When a Zn atom (bonded to 4 O; 2.29 Å from the defect) at interstitial H (charge -1; as a hydroxyl; nearest metals Zn at 2.3 Å, Zn at 2.5 Å, Zn at 2.7 Å, In at 2.7 Å and In at 2.7 Å) in a-InZnO (In:Zn = 1:3) is calculated with r2SCAN (remark: not checked against measurements; a learned potential made the glass; it may ionize in a larger cell; metals trap two of the electrons, and in HSE06 such forms are almost never as stable as charge +1; without the cell's charged background, about 0.2 eV higher per unit of positive charge; with the core hole its sign may differ), the initial-state Zn 1s binding-energy shift (relative to its element's mean in the defect-free film) is -0.13 eV and the initial-state Zn 1s binding-energy shift (relative to the same atom without the defect) is -0.02 eV. We ran r2SCAN on a Zn atom (bonded to 4 O; 3.74 Å from the defect) at an O vacancy (charge 0; the missing O was bonded to 2 Ga and 1 Zn; nearest metals Zn at 1.6 Å, Ga at 1.7 Å, Ga at 1.7 Å, Ga at 3.2 Å and Ga at 3.7 Å) in a-GaZnO (Ga:Zn = 5:1) (remark: not checked against measurements; a learned potential made the glass; with the core hole its sign may differ) and found that its initial-state Zn 1s binding-energy shift (relative to its element's mean in the defect-free film) is -0.17 eV and its initial-state Zn 1s binding-energy shift (relative to the same atom without the defect) is 0.07 eV. When a Zn atom (bonded to 4 O; 3.93 Å from the defect) at an O vacancy holding one H (charge +1; as H on metal; the missing O was bonded to 2 In and 2 Zn; nearest metals Zn at 2.0 Å, In at 2.1 Å, Zn at 2.1 Å, In at 2.5 Å and Zn at 2.9 Å) in a-InZnO (In:Zn = 1:2) is calculated with r2SCAN (remark: not checked against measurements; a learned potential made the glass; without the cell's charged background, about 0.2 eV higher per unit of positive charge; with the core hole its sign may differ), the initial-state Zn 1s binding-energy shift (relative to its element's mean in the defect-free film) is 0.06 eV and the initial-state Zn 1s binding-energy shift (relative to the same atom without the defect) is -0.08 eV. We ran r2SCAN on a Zn atom (bonded to 5 O; to 4 O without the defect; 2.71 Å from the defect) at an O vacancy holding one H (charge -1; as H on metal; the missing O was bonded to 2 In and 2 Zn; nearest metals In at 2.0 Å, Zn at 2.0 Å, In at 2.1 Å, Zn at 2.3 Å and Ga at 3.4 Å) in amorphous In-Ga-Zn-O (In:Ga:Zn = 2:1:2) (remark: not checked against measurements; a learned potential made the glass; it may ionize in a larger cell; metals trap two of the electrons, and in HSE06 such forms are almost never as stable as charge +1; without the cell's charged background, about 0.2 eV higher per unit of positive charge; with the core hole its sign may differ) and found that its initial-state Zn 1s binding-energy shift (relative to its element's mean in the defect-free film) is 0.24 eV and its initial-state Zn 1s binding-energy shift (relative to the same atom without the defect) is 0.10 eV. We ran r2SCAN on a Zn atom (neighbours O at 1.90, 1.93 and 2.01 Å; H at 1.82 Å; nearest metal Zn at 2.85 Å; 1.82 Å from the defect) at an O vacancy holding one H (charge +1; as H on metal; the missing O was bonded to 2 In and 2 Zn; nearest metals Zn at 2.0 Å, In at 2.2 Å, Zn at 2.3 Å, In at 2.4 Å and In at 2.8 Å) in amorphous In-Zn oxide (In:Zn = 1:5) (remark: not checked against measurements; a learned potential made the glass; without the cell's charged background, about 0.2 eV higher per unit of positive charge; with the core hole its sign may differ) and found that its initial-state Zn 1s binding-energy shift (relative to its element's mean in the defect-free film) is 0.27 eV and its initial-state Zn 1s binding-energy shift (relative to the same atom without the defect) is 0.73 eV. When a Zn atom (bonded to 4 O; 3.21 Å from the defect) at an O vacancy (charge 0; the missing O was bonded to 1 Ga and 3 Zn; nearest metals Zn at 1.7 Å, Zn at 1.8 Å, Zn at 1.9 Å, Ga at 3.0 Å and Zn at 3.2 Å) in a-GaZnO (Ga:Zn = 1:2) is calculated with r2SCAN (remark: not checked against measurements; a learned potential made the glass; includes a lasting rearrangement of the glass; with the core hole its sign may differ), the initial-state Zn 1s binding-energy shift (relative to its element's mean in the defect-free film) is 0.30 eV and the initial-state Zn 1s binding-energy shift (relative to the same atom without the defect) is -0.04 eV. We ran r2SCAN on a Zn atom (neighbours O at 2.07, 2.10, 2.10 and 2.27 Å; H at 1.66 Å; nearest metal Ga at 3.04 Å; 1.66 Å from the defect) at interstitial H (charge -1; as H on metal; nearest metals Zn at 1.7 Å, Zn at 1.7 Å, Ga at 3.1 Å, Ga at 3.2 Å and Ga at 3.4 Å) in amorphous Ga-Zn oxide (Ga:Zn = 1:1) (remark: not checked against measurements; a learned potential made the glass; usually not the lowest form at this charge; without the cell's charged background, about 0.2 eV higher per unit of positive charge; with the core hole its sign may differ) and found that its initial-state Zn 1s binding-energy shift (relative to its element's mean in the defect-free film) is -0.14 eV and its initial-state Zn 1s binding-energy shift (relative to the same atom without the defect) is -0.40 eV. When a Zn atom (bonded to 4 O; 3.60 Å from the defect) at an O vacancy with one H 2.9 Å away (charge -1; as H on metal; the missing O was bonded to 4 Zn; the metals nearest to the vacant site are Zn at 1.1 Å, Zn at 1.6 Å, Zn at 2.2 Å, Zn at 3.2 Å and Zn at 3.3 Å) in amorphous In-Ga-Zn-O (In:Ga:Zn = 1:1:4) is calculated with r2SCAN (remark: not checked against measurements; a learned potential made the glass; metals trap two of the electrons, and in HSE06 such forms are almost never as stable as charge +1; includes a lasting rearrangement of the glass; without the cell's charged background, about 0.2 eV higher per unit of positive charge; with the core hole its sign may differ), the initial-state Zn 1s binding-energy shift (relative to its element's mean in the defect-free film) is 0.59 eV and the initial-state Zn 1s binding-energy shift (relative to the same atom without the defect) is 0.48 eV. When a Zn atom (bonded to 4 O; 2.96 Å from the defect) at interstitial H (charge -1; as H on metal; nearest metals Ga at 1.6 Å, In at 1.9 Å, Zn at 2.7 Å, Zn at 3.0 Å and Ga at 3.2 Å) in amorphous In-Ga-Zn-O (In:Ga:Zn = 2:1:3) is calculated with r2SCAN (remark: not checked against measurements; a learned potential made the glass; usually not the lowest form at this charge; without the cell's charged background, about 0.2 eV higher per unit of positive charge; with the core hole its sign may differ), the initial-state Zn 1s binding-energy shift (relative to its element's mean in the defect-free film) is -0.25 eV and the initial-state Zn 1s binding-energy shift (relative to the same atom without the defect) is -0.14 eV. We ran r2SCAN on a Zn atom (bonded to 4 O; 3.45 Å from the defect) at an O vacancy with one H 2.6 Å away (charge -1; as H on metal; the missing O was bonded to 3 Ga; the metals nearest to the vacant site are Ga at 1.4 Å, Ga at 1.6 Å, Ga at 2.2 Å, Ga at 3.4 Å and Zn at 3.4 Å) in a-GaZnO (Ga:Zn = 2:1) (remark: not checked against measurements; a learned potential made the glass; metals trap two of the electrons; without the cell's charged background, about 0.2 eV higher per unit of positive charge; with the core hole its sign may differ) and found that its initial-state Zn 1s binding-energy shift (relative to its element's mean in the defect-free film) is -0.28 eV and its initial-state Zn 1s binding-energy shift (relative to the same atom without the defect) is -0.36 eV. When a Zn atom (bonded to 4 O; 2.97 Å from the defect) at an O vacancy holding two H (charge 0; as two H on metals; the missing O was bonded to 2 In and 1 Zn; nearest metals Zn at 2.0 Å, In at 2.2 Å, In at 2.5 Å, Zn at 2.7 Å and In at 3.5 Å) in amorphous In-Zn oxide (In:Zn = 5:1) is calculated with r2SCAN (remark: not checked against measurements; a learned potential made the glass; includes a lasting rearrangement of the glass; with the core hole its sign may differ), the initial-state Zn 1s binding-energy shift (relative to its element's mean in the defect-free film) is -0.14 eV and the initial-state Zn 1s binding-energy shift (relative to the same atom without the defect) is -0.34 eV. When a Zn atom (bonded to 4 O; to 5 O without the defect; 2.21 Å from the defect) at an O vacancy (charge 0; the missing O was bonded to 2 Ga and 1 Zn; nearest metals Ga at 1.5 Å, Ga at 1.6 Å, Zn at 2.2 Å, Zn at 3.6 Å and Zn at 3.6 Å) in amorphous In-Ga-Zn-O (In:Ga:Zn = 1:4:1) is calculated with r2SCAN (remark: not checked against measurements; a learned potential made the glass; with the core hole its sign may differ), the initial-state Zn 1s binding-energy shift (relative to its element's mean in the defect-free film) is 0.19 eV and the initial-state Zn 1s binding-energy shift (relative to the same atom without the defect) is 0.73 eV. We ran r2SCAN on a Zn atom (bonded to 5 O; to 4 O without the defect; 3.99 Å from the defect) at interstitial H (charge +1; as a hydroxyl; nearest metals Ga at 2.3 Å, Ga at 2.6 Å, In at 2.8 Å, Zn at 2.9 Å and In at 3.0 Å) in a-InGaZnO₄ (cooling rate 3 K/ps) (remark: not checked against measurements; a learned potential made the glass; includes a lasting rearrangement of the glass; without the cell's charged background, about 0.2 eV higher per unit of positive charge; with the core hole its sign may differ) and found that its initial-state Zn 1s binding-energy shift (relative to its element's mean in the defect-free film) is -0.23 eV and its initial-state Zn 1s binding-energy shift (relative to the same atom without the defect) is -0.47 eV. When a Zn atom (with a share of the trapped electrons; neighbours O at 1.92, 2.03 and 2.11 Å; nearest metal In at 2.56 Å; 1.76 Å from the defect) at an O vacancy with one H 3.7 Å away (charge -1; as H on metal; the missing O was bonded to 2 In and 2 Zn; the metals nearest to the vacant site are Zn at 1.8 Å, In at 2.0 Å, Zn at 2.3 Å, In at 2.7 Å and In at 3.4 Å) in amorphous In-Ga-Zn oxide (In:Ga:Zn = 5:1:6) is calculated with r2SCAN (remark: not checked against measurements; a learned potential made the glass; it may ionize in a larger cell; metals trap two of the electrons, and in HSE06 such forms are almost never as stable as charge +1; without the cell's charged background, about 0.2 eV higher per unit of positive charge; with the core hole its sign may differ), the initial-state Zn 1s binding-energy shift (relative to its element's mean in the defect-free film) is 0.63 eV and the initial-state Zn 1s binding-energy shift (relative to the same atom without the defect) is 0.62 eV. When a Zn atom (bonded to 4 O; 3.22 Å from the defect) at interstitial H (charge -1; as H on metal; nearest metals Zn at 1.7 Å, Ga at 1.8 Å, Zn at 2.2 Å, Zn at 3.0 Å and Zn at 3.1 Å) in a-GaZnO (Ga:Zn = 1:5) is calculated with r2SCAN (remark: not checked against measurements; a learned potential made the glass; usually not the lowest form at this charge; without the cell's charged background, about 0.2 eV higher per unit of positive charge; with the core hole its sign may differ), the initial-state Zn 1s binding-energy shift (relative to its element's mean in the defect-free film) is -0.02 eV and the initial-state Zn 1s binding-energy shift (relative to the same atom without the defect) is 0.01 eV. We ran r2SCAN on a Zn atom (bonded to 5 O; 2.92 Å from the defect) at an O vacancy holding one H (charge +1; as H on metal; the missing O was bonded to 1 In, 1 Ga and 2 Zn; nearest metals Ga at 1.8 Å, Zn at 2.2 Å, In at 2.5 Å, Zn at 2.9 Å and Ga at 3.2 Å) in amorphous In-Ga-Zn-O (In:Ga:Zn = 1:1:2) (remark: not checked against measurements; a learned potential made the glass; without the cell's charged background, about 0.2 eV higher per unit of positive charge; with the core hole its sign may differ) and found that its initial-state Zn 1s binding-energy shift (relative to its element's mean in the defect-free film) is 0.04 eV and its initial-state Zn 1s binding-energy shift (relative to the same atom without the defect) is -0.10 eV. When a Zn atom (bonded to 4 O and 1 H; to 5 O without the defect; 1.89 Å from the defect) at an O vacancy holding one H (charge +1; as H on metal; the missing O was bonded to 1 Ga and 3 Zn; nearest metals Ga at 1.8 Å, Zn at 2.1 Å, Zn at 2.4 Å, Zn at 2.5 Å and In at 3.2 Å) in amorphous In-Ga-Zn-O (In:Ga:Zn = 3:2:1) is calculated with r2SCAN (remark: not checked against measurements; a learned potential made the glass; without the cell's charged background, about 0.2 eV higher per unit of positive charge; with the core hole its sign may differ), the initial-state Zn 1s binding-energy shift (relative to its element's mean in the defect-free film) is 0.24 eV and the initial-state Zn 1s binding-energy shift (relative to the same atom without the defect) is 0.73 eV. When a Zn atom (bonded to 4 O; 3.70 Å from the defect) at interstitial H (charge +1; as a hydroxyl; nearest metals Zn at 2.5 Å, Zn at 2.5 Å, Zn at 2.6 Å, Ga at 3.1 Å and In at 3.6 Å) in amorphous In-Ga-Zn-O (In:Ga:Zn = 1:3:6) is calculated with r2SCAN (remark: not checked against measurements; a learned potential made the glass; includes a lasting rearrangement of the glass; without the cell's charged background, about 0.2 eV higher per unit of positive charge; with the core hole its sign may differ), the initial-state Zn 1s binding-energy shift (relative to its element's mean in the defect-free film) is 0.01 eV and the initial-state Zn 1s binding-energy shift (relative to the same atom without the defect) is 0.08 eV. When a Zn atom (bonded to 5 O; 2.44 Å from the defect) at interstitial H (charge +1; as a hydroxyl; nearest metals Zn at 2.4 Å, Zn at 2.5 Å, Zn at 2.5 Å, In at 2.8 Å and Zn at 2.9 Å) in a-InZnO (In:Zn = 2:1) is calculated with r2SCAN (remark: not checked against measurements; a learned potential made the glass; without the cell's charged background, about 0.2 eV higher per unit of positive charge; with the core hole its sign may differ), the initial-state Zn 1s binding-energy shift (relative to its element's mean in the defect-free film) is -0.12 eV and the initial-state Zn 1s binding-energy shift (relative to the same atom without the defect) is 0.27 eV. When a Zn atom (neighbours O at 1.95, 1.96, 2.05 and 2.18 Å; H at 1.83 Å; nearest metal Zn at 2.76 Å; 1.83 Å from the defect) at an O vacancy with one H 4.6 Å away (charge -1; as H on metal; the missing O was bonded to 3 In and 1 Zn; the metals nearest to the vacant site are In at 1.7 Å, In at 2.3 Å, In at 2.5 Å, In at 2.5 Å and Zn at 3.5 Å) in amorphous In-Zn oxide (In:Zn = 1:1) is calculated with r2SCAN (remark: not checked against measurements; a learned potential made the glass; it may ionize in a larger cell; metals trap two of the electrons, and in HSE06 such forms are almost never as stable as charge +1; without the cell's charged background, about 0.2 eV higher per unit of positive charge; with the core hole its sign may differ), the initial-state Zn 1s binding-energy shift (relative to its element's mean in the defect-free film) is 0.15 eV and the initial-state Zn 1s binding-energy shift (relative to the same atom without the defect) is 0.21 eV. When a Zn atom (bonded to 4 O; 3.93 Å from the defect) at an O vacancy holding one H (charge -1; as H on metal; the missing O was bonded to 2 In and 1 Ga; nearest metals Zn at 1.6 Å, Ga at 1.7 Å, In at 2.3 Å, In at 2.5 Å and In at 3.7 Å) in amorphous In-Ga-Zn-O (In:Ga:Zn = 1:2:1) is calculated with r2SCAN (remark: not checked against measurements; a learned potential made the glass; metals trap two of the electrons, and in HSE06 such forms are almost never as stable as charge +1; without the cell's charged background, about 0.2 eV higher per unit of positive charge; with the core hole its sign may differ), the initial-state Zn 1s binding-energy shift (relative to its element's mean in the defect-free film) is -0.18 eV and the initial-state Zn 1s binding-energy shift (relative to the same atom without the defect) is -0.01 eV. When a Zn atom (bonded to 4 O; to 5 O without the defect; 2.46 Å from the defect) at interstitial H (charge +1; as a hydroxyl; nearest metals Zn at 2.5 Å, In at 2.5 Å, Ga at 2.7 Å, In at 2.7 Å and In at 2.9 Å) in amorphous In-Ga-Zn-O (In:Ga:Zn = 2:1:1) is calculated with r2SCAN (remark: not checked against measurements; a learned potential made the glass; includes a lasting rearrangement of the glass; without the cell's charged background, about 0.2 eV higher per unit of positive charge; with the core hole its sign may differ), the initial-state Zn 1s binding-energy shift (relative to its element's mean in the defect-free film) is -0.14 eV and the initial-state Zn 1s binding-energy shift (relative to the same atom without the defect) is 0.27 eV. When a Zn atom (bonded to 4 O; to 5 O without the defect; 3.39 Å from the defect) at interstitial H (charge -1; as H on metal; nearest metals Ga at 1.7 Å, Zn at 1.8 Å, Ga at 2.7 Å, Ga at 3.1 Å and In at 3.2 Å) in amorphous In-Ga-Zn oxide (In:Ga:Zn = 2:3:1) is calculated with r2SCAN (remark: not checked against measurements; a learned potential made the glass; usually not the lowest form at this charge; without the cell's charged background, about 0.2 eV higher per unit of positive charge; with the core hole its sign may differ), the initial-state Zn 1s binding-energy shift (relative to its element's mean in the defect-free film) is 0.24 eV and the initial-state Zn 1s binding-energy shift (relative to the same atom without the defect) is 0.19 eV.